Simulation summary

Compound	Space group	System	Functional	Remark	Result
the gas-phase protolysis GeHF3 + HF → GeF4 + H2	-	-	transition-state theory with Eckart tunneling on ωB97M-V//ωB97X-D3(BJ)	this method missed its lab check on rates	log₁₀[k∞(100 °C)/(cm³ molec⁻¹ s⁻¹)] -34.0; log₁₀[k∞(200 °C)/(cm³ molec⁻¹ s⁻¹)] -29.6; log₁₀[k∞(300 °C)/(cm³ molec⁻¹ s⁻¹)] -26.7; log₁₀[k∞(400 °C)/(cm³ molec⁻¹ s⁻¹)] -24.6
hydroxyl-terminated monoclinic HfO2(-111) with 2.3 terminal and 2.3 bridged OH per nm²	-	band of the C-H stretch of CH3 bonded to C (mixed with the C-H stretch of CH2 bonded to C and Ga; one mode per cell) at the reacting site after the step O-H* + GaEt3 → O-GaEt2* + C2H6, in-plane cell area of 1.3 nm²	r²SCAN+rVV10	not checked against measurements; the product may have lower forms	infrared intensity I⊥ (per cell, field perpendicular to the surface plane) 26 km/mol
wurtzite AlN	P63mc	interstitial Al, net spin 1 μB at charge 0 and 0 μB at charge -1, in a metastable form at charge -1	r2SCAN	this method missed its lab check	(0/-1) charge transition level above the VBM 4.76 eV; (0/-1) charge transition level below the CBM 0.15 eV
amorphous indium zinc oxide with an atomic In:Zn ratio of 1:5	-	O atom (neighbours Zn at 1.90 Å (which has 4 O), Zn at 1.93 Å (4 O), Zn at 2.02 Å (4 O), Zn at 2.15 Å (5 O); 2.83 Å from the defect) at interstitial H (charge -1; as H on metal; nearest metals Zn at 1.6 Å, Zn at 1.8 Å, Zn at 2.2 Å, Zn at 3.3 Å and Zn at 3.3 Å)	r2SCAN	not checked against measurements; a learned potential made the glass; usually not the lowest form at this charge; includes a lasting rearrangement of the glass; without the cell's charged background, about 0.2 eV higher per unit of positive charge; with the core hole its sign may differ	initial-state contribution to the O 1s binding energy shift from the average over O atoms in the defect-free film -0.45 eV; change in the atom's initial-state O 1s binding energy on introducing the defect -0.49 eV
bare NiAl(110)	-	ordered monolayer of the carboxylic acid C12H22O2 (R-COOH → RCOO* + ½ H2, R = undec-10-enyl), 4.33 molecules per nm², 1 per cell	rev-vdW-DF2	this kind of calculation missed its lab check; such changes were mostly too negative	coating-induced work function change -1.48 eV
beta-Ga2O3	C2/m	W replacing Ga, charge +1, spin 1, on the Ga site with 6 O at a mean 2.00 Å, about C1 symmetry, nucleus: Ga with 6 O at 1.91 to 2.14 Å, 3.16 Å from the atom with the most spin	PBEsol on HSE06 geometries	the isotropic part lacks core polarization	⁶⁹Ga isotropic hyperfine coupling 142 MHz; ⁶⁹Ga anisotropic hyperfine parameter b (A∥ = a + 2b) 1.46 MHz
monoclinic ZrO2	P21/c	Nb on Zr's site next to Y on Zr's site, charge +1, spin 1/2, about C1 symmetry, nucleus: Nb with 7 O at 1.89 to 2.28 Å, part of the defect, 3.69 Å from the atom with the most spin	DD-PBE0 on HSE06 geometries	transition-metal guests' couplings missed their lab check	isotropic part of the ⁹³Nb hyperfine tensor -1.99 MHz; dipolar ⁹³Nb hyperfine coupling T (A∥ = A_iso + 2T) 0.37 MHz
pristine (111) facet of bixbyite-phase In2O3	-	etch step *InF2 + HF(g) → *InF2-F + H (on 1 O), where F is shared with In and In (HF splitting its H-F bond; once the site has reacted with 2 HF), simulation cell of 1.78 nm²	HSE06-D3(BJ)//r²SCAN+rVV10	not checked against measurements; a lower path may exist	activation energy Ea with respect to the adsorbed reactant state 1.55 eV; transition-state energy relative to the separated reactants 0.34 eV; reverse barrier 0.33 eV
beryllium telluride (BeTe)	F-43m	cleavage along the (100) plane, cleaved between atomic layers 1.42 Å apart, one surface Be-terminated and the other Te-terminated	PBEsol on rescaled r²SCAN geometries	not checked against measurements; may depend on the slab's thickness	rigid decohesion energy (sum over both surfaces, no relaxation) 3.70 J m⁻²
unsupported 6-cation-layer Hf0.5Zr0.5O2 (001) slab cleaved from the monoclinic P21/c phase	-	Hf and Zr in alternate planes, 2×1 cell, bare, doped with 1 N for O and 1 F for O per 53 Å² cell, dopants in the outermost cation layer at the face with the lower vacuum level before doping	one-shot HSE06 on r²SCAN+rVV10 orbitals and geometries	not checked against measurements	energy of solution of N from HF and NH3, releasing H2O 0.769 eV per N
bimolecular gas-phase abstraction step O + In(CH3)3 → In(CH2)(CH3)2 + OH	-	-	PW6B95-D3(BJ)//ωB97X-D3(BJ)	the same calculation in ωB97M-V missed its lab check on activation energies; the saddle lies below the separated products	enthalpic barrier at 298 K from infinitely separated reactants along the triplet reaction path -57.7 kJ mol⁻¹
rutile TiO2	P42/mnm	Re on Ti's site	r²SCAN with HSE06 band edges	spin-orbit coupling matters here, and is left out; less sure for a partly filled d or f shell; the host's gap is unsure	(+3/+2) charge transition level above the VBM 1.92 eV; (+3/+2) charge transition level below the CBM 1.46 eV